First-principles data

Compound  Case  Method  Remark  Result
Si nitride Si-N bond cleavage by HF + H3O⁺ (Si(NH2)3-NHSiH3 cluster, water as solvent)  3 extra explicit H2O, [preassociated etchant] = 1 M, associative mechanism  LC-ωPBE-D3(BJ)/SMD//B3LYP-D4  this method missed its lab check; probably overstates the barrier, as another protonated group would leave first; another path, with a much lower barrier, may be taken instead; ωB97M-V's Si-N barriers are far below those from measured etch rates  Gibbs free energy barrier at 25 °C (largest rise from the reactants or any preceding minimum) 60.6 kJ mol⁻¹; per-bond log10 TST rate (rate in s⁻¹) for 1 M preassociated etchant at T = 25 °C 2.2
Si nitride Si-N scission by H3PO4 (Si(NH2)2F-NHSiH3 cluster, aqueous phase)  1 further explicit water, etchant at 1 mol/L, associative path  ωB97M-V/C-PCM//B3LYP-D4  this method missed its lab check; probably overstates the barrier, as another protonated group would leave first; ωB97M-V's Si-N barriers are far below those from measured etch rates  Gibbs free energy barrier at 25 °C (largest rise from the reactants or any preceding minimum) 31.8 kJ mol⁻¹; log₁₀(k_TST/s⁻¹) per bond (25 °C, [etchant] = 1 M) 7.2
aqueous Hf–N bond cleavage by HF and H3O⁺ in the Hf(OH)3-NHHf(OH)3 cluster model of an oxidized hafnium nitride surface  3 extra explicit H2O, [preassociated etchant] = 1 M, via initial coordination of the entering group to the metal  LC-ωPBE-D3(BJ)/SMD//B3LYP-D4  this method missed its lab check; rough, as its top isn't a saddle; the metal has fewer neighbors than in many solids, so may react far more easily than its film; the metal may hold too few waters; ωB97M-V's barriers on metals are below measured ones; forms with a further bridge, which can be much lower, were left out  Gibbs free energy barrier at 25 °C (largest rise from the reactants or any preceding minimum) 68.8 kJ mol⁻¹; per-bond log10 TST rate (rate in s⁻¹) for 1 M preassociated etchant at T = 25 °C 0.7
HF-induced splitting of Y(OH)2(H2O)-OY(OH)2(H2O) (Y2O3 model cluster) at its Y–O bond under aqueous conditions  1 M etchant, 3 extra explicit solvent waters, competing path to the lowest found, bond from metal to incoming group forms first  ωB97M-V/C-PCM//B3LYP-D4  this method missed its lab check; the metal has fewer neighbors than in many solids, so may react far more easily than its film; the metal may hold too few waters; ωB97M-V's barriers on metals are below measured ones; forms with a further bridge, which can be much lower, were left out  Gibbs free energy barrier at 25 °C (largest rise from the reactants or any preceding minimum) 79.0 kJ mol⁻¹
the aqueous cleavage of the Ti-O bond of Ti(OH)3-OSi(OH)3 (a cluster model of a silicate of Ti) by acid hydrolysis with H3O⁺  3 further explicit waters, etchant at 1 mol/L, hydrolysis  PBE0-D3(BJ)/SMD//B3LYP-D4  this method missed its lab check; the metal has fewer neighbors than in many solids, so may react far more easily than its film; the metal may hold too few waters; ωB97M-V's barriers on metals are below measured ones; forms with a further bridge, which can be much lower, were left out  Gibbs free energy barrier at 25 °C (largest rise from the reactants or any preceding minimum) 39.4 kJ mol⁻¹; log₁₀(k_TST/s⁻¹) per bond (25 °C, [etchant] = 1 M) 5.9
the aqueous oxidation of the Si-H bond of SiH(GeH3)2-H (a cluster model of SiGe) by H2O2  3 further explicit waters, etchant at 1 mol/L, an alternative to the lowest path found, one-step oxidation  r²SCAN-D4/SMD//B3LYP-D4  this method missed its lab check; a closed shell was kept, though an open one is lower  Gibbs free energy barrier at 25 °C (largest rise from the reactants or any preceding minimum) 102.8 kJ mol⁻¹
Si–O bond cleavage by H3PO4 in the low-k organosilicate cluster model Si(CH3)(OH)2-OSiH3 in aqueous solution  3 additional explicit water molecules, 1 M etchant, associative pathway, not the lowest path found  ωB97M-V/C-PCM//B3LYP-D4  this method missed its lab check; a structure keeps a stray imaginary mode  Gibbs free energy barrier at 25 °C (largest rise from the reactants or any preceding minimum) 87.8 kJ mol⁻¹
the aqueous cleavage of the Ti-O bond of TiF3-OTi(OH)3 (a cluster model of TiO2) by HF  3 further explicit waters, etchant at 1 mol/L, a path on which the metal first binds the new group  ωB97M-V/SMD//B3LYP-D4  this method missed its lab check; rough, as its top isn't a saddle; the metal has fewer neighbors than in many solids, so may react far more easily than its film; the metal may hold too few waters; ωB97M-V's barriers on metals are below measured ones; forms with a further bridge, which can be much lower, were left out  Gibbs free energy barrier at 25 °C (largest rise from the reactants or any preceding minimum) 47.7 kJ mol⁻¹; log₁₀(k_TST/s⁻¹) per bond (25 °C, [etchant] = 1 M) 4.4
H2PO4⁻-induced splitting of the Si–N bond of the water-solvated silicon nitride cluster Si(OH)3-N(SiH3)2  3 additional explicit water molecules, 1 M etchant, associative pathway, not the lowest path found  r²SCAN-D4/SMD//B3LYP-D4  this method missed its lab check; ωB97M-V's Si-N barriers are far below those from measured etch rates  Gibbs free energy barrier at 25 °C (largest rise from the reactants or any preceding minimum) 62.1 kJ mol⁻¹
acid hydrolysis of the Si-N bond in the silicon oxynitride cluster model Si(OSiH3)3-NHSiH3 by aqueous H3O⁺  3 additional explicit water molecules, 1 M etchant, associative mechanism  r²SCAN-D4/SMD//B3LYP-D4  this method missed its lab check; ωB97M-V's Si-N barriers are far below those from measured etch rates  Gibbs free energy barrier at 25 °C (largest rise from the reactants or any preceding minimum) 58.0 kJ mol⁻¹; log₁₀(k_TST/s⁻¹) per bond (25 °C, [etchant] = 1 M) 2.6
the aqueous oxidation of the Si-Si bond of Si(SiH3)(NH2)(OH)-SiH3 (a cluster model of silicon with nitrogen) by peracetic acid  3 further explicit waters, etchant at 1 mol/L, multistep oxidation  ωB97M-V/SMD//B3LYP-D4  this method missed its lab check  Gibbs free energy barrier at 25 °C (largest rise from the reactants or any preceding minimum) 42.3 kJ mol⁻¹; log₁₀(k_TST/s⁻¹) per bond (25 °C, [etchant] = 1 M) 5.4; log_10 of the second-order transition-state theory rate constant per bond in M⁻¹ s⁻¹ (25 °C, dilute limit) 5.4
the aqueous cleavage of the Si-Si bond of Si(SiH3)2(OH)-SiH3 (a cluster model of silicon) by HF2⁻  1 further explicit water, etchant at 1 mol/L, associative path  r²SCAN-D4/SMD//B3LYP-D4  this method missed its lab check; rough, as its top isn't a saddle; with so few waters the separated reactants lie too high, so the etchant seems too reactive  Gibbs free energy barrier at 25 °C (largest rise from the reactants or any preceding minimum) 77.0 kJ mol⁻¹; log₁₀(k_TST/s⁻¹) per bond (25 °C, [etchant] = 1 M) -0.7
aqueous cleavage of the Al-O bond of Al(OH)2(H2O)-OSi(OH)3 (a cluster model of a silicate of Al) by HF2⁻ with NH4⁺  3 extra explicit H2O, [preassociated etchant] = 1 M, via initial coordination of the entering group to the metal  r²SCAN-D4/SMD//B3LYP-D4  this method missed its lab check; the metal has fewer neighbors than in many solids, so may react far more easily than its film; the metal may hold too few waters; ωB97M-V's barriers on metals are below measured ones; forms with a further bridge, which can be much lower, were left out  Gibbs free energy barrier at 25 °C (largest rise from the reactants or any preceding minimum) 46.1 kJ mol⁻¹; per-bond log10 TST rate (rate in s⁻¹) for 1 M preassociated etchant at T = 25 °C 4.7
aqueous cleavage of the Sn-O bond of Sn(OH)3-OZn(OH)(H2O)2 (a cluster model of an oxide of In, Ga, Zn or Sn, such as IGZO or ITO) by HCl  pathway via initial coordination of the entering group to the metal, an alternative to the lowest one located, 3 additional explicit waters, preassembled etchant at 1 mol/L  PBE0-D3(BJ)/SMD//B3LYP-D4  this method missed its lab check; the metal has fewer neighbors than in many solids, so may react far more easily than its film; the metal may hold too few waters; ωB97M-V's barriers on metals are below measured ones; forms with a further bridge, which can be much lower, were left out  Gibbs free energy barrier at 25 °C (largest rise from the reactants or any preceding minimum) 50.5 kJ mol⁻¹
HF-induced splitting of GeH2(OH)-TeGeH3 (GeTe model cluster) at its Ge–Te bond under aqueous conditions  3 additional explicit water molecules, 1 M etchant, associative pathway, not the lowest path found  ωB97M-V/SMD//B3LYP-D4  this method missed its lab check  Gibbs free energy barrier at 25 °C (largest rise from the reactants or any preceding minimum) 67.8 kJ mol⁻¹
oxidation in water of the germanium–hydrogen bond of GeH(GeH3)F-H, a cluster representing germanium, by H2O2  3 additional explicit water molecules, 1 M etchant, single-step oxidation, alternative to the lowest pathway found  ωB97M-V/SMD//B3LYP-D4  this method missed its lab check; probably too high, as this functional overestimates saddles with a long O-O bond; ωB97M-V's barriers for Ge and SiGe are far above those from measured etch rates  Gibbs free energy barrier at 25 °C (largest rise from the reactants or any preceding minimum) 171.7 kJ mol⁻¹